DFT results

r2SCAN+rVV10 gives TlBiCu2Cl6 (R-3, No. 148) a m_e* in the ab plane of 0.55 m_0 and an electron mass parallel to the c-axis of 1.7 m_0.